With r²SCAN+rVV10 with HSE06 band edges, we obtain for Te_Se in Sb2Se2Te in R3m (3a site at x = 0, y = 0, z = 0.83, growth conditions giving the lowest defect formation energy) a defect formation energy of the 0 charge state for E_F at the valence band edge of -0.04 eV.
Calculations on v_Bi in Bi4O11Ta2 in P-1 (2i, frac. coords. 0.26 0.37 0.02, growth conditions minimizing the defect's E_form) with r²SCAN with HSE06 band edges yield a defect formation energy of the -3 charge state for E_F at the valence band edge of 6.69 eV.